Simulation summary

WC predicts that a (110)-oriented tetragonal Sc2FeIn surface (P4/mmm) (9.0 Å film) (remark: doubtful) has a near-Fermi-level density of states (DOS, window half-width ≈ 0.2 eV) of 1.066 states/eV per atom.
DFT-PBEsol gives tetragonal Nb3C2 (P4/mbm) a ΔHf of -0.27 eV/atom.
DFT-PBEsol predicts that a neutral Pd vacancy (V_Pd) (site 3 of 3) in monoclinic Pd3NiSi4 (Pm) (32-atom cell, from the pure elements) has a formation enthalpy of 2.09 eV.
r2SCAN+rVV10 gives a Ca-on-La substitution (Ca_La) (20-fold site) in hexagonal LaCo4B (P6/mmm) (1 in 6) a near-Fermi-level density of states (DOS, window half-width ≈ 0.4 eV) of 0.811 states/eV per atom, a spin polarization around the Fermi energy of -54.45 %, a total magnetic moment per cell of 25.71 μB and a largest local spin magnetic moment μ_spin of 1.960 μB.
DFT-r2SCAN gives tetragonal Ni6AgBi (P4/mmm) a cell volume per atom of 12.9 Å³ per atom.
PET-OMat-S+D3(BJ) (machine-learned potential) predicts that trigonal InGeTe3 (P-31m) has a G_VRH of 15.19 GPa, a VRH Young's modulus of 37.91 GPa, an elastic stiffness constant C11 of 70.14 GPa, an elastic stiffness constant C12 of 21.33 GPa, an elastic stiffness constant C13 of 13.85 GPa and an elastic stiffness constant C33 of 23.25 GPa.
DFT-PBEsol gives a (010)-oriented orthorhombic YScInN3 surface (Pmmn) (11.8 Å film) a specific surface energy of 0.98 J/m^2.
DFT-r2SCAN predicts that a neutral N interstitial in W3CrCN3 (P3m1) (32-atom cell) has a near-Fermi-level density of states (DOS, window half-width ≈ 0.4 eV) of 0.436 states/eV per atom.
SOGGA11 predicts that a neutral W vacancy (site 3 of 3) in TaW7 (P-4m2) (32-atom cell) has a near-Fermi-level density of states (DOS, window half-width ≈ 0.4 eV) of 0.592 states/eV per atom.
DFT-r2SCAN gives a neutral Sn vacancy (V_Sn) in tetragonal Sc2Zn2Sn (P4/mbm) (30-atom cell) a near-Fermi-level density of states (DOS, window half-width ≈ 0.4 eV) of 0.535 states/eV per atom.
DFT-HSE06 predicts that a (110)-oriented tetragonal Fe5PtPdNi3 surface (P4mm) (3.7 Å film) has a near-Fermi-level density of states (DOS, window half-width ≈ 0.2 eV) of 0.250 states/eV per atom, a spin polarization around the Fermi energy of -23.80 % and a largest local spin magnetic moment μ_spin of 3.478 μB.
vdW-DF2 predicts that La6SbBi5 (C2/m) has a calculated bandgap of 0.00 eV.
GFN1-xTB (tight binding) gives monoclinic Nb5PdSe8 (Pm) (far pair) (remark: doubtful: it includes the strain energy of another functional's geometry) a binding energy Eb of the defect pair (negative for attraction) of 0.141 eV.
DFT-r2SCAN gives orthorhombic PbCdSn2Se4 (Pmmm) a G_VRH of 27.68 GPa, a VRH Young's modulus of 71.24 GPa, a ν (Hill average) of 0.287, a polycrystalline longitudinal elastic wave velocity vl of 3.696 km s⁻¹, a polycrystalline shear wave velocity of 2.020 km s⁻¹ and a Debye temperature from elastic constants of 224.4 K.
PET-MAD-S 1.6 (machine-learned potential) predicts that tetragonal Li2RaSiS4 (I-42m) has a lowest zone-centre optic mode frequency (negative when imaginary) of 63.99 cm^-1.
DFT-PBEsol gives a (10-10)-oriented hexagonal Pd3In surface (P63/mmc) (9.8 Å film) a workfunction of 4.75 eV.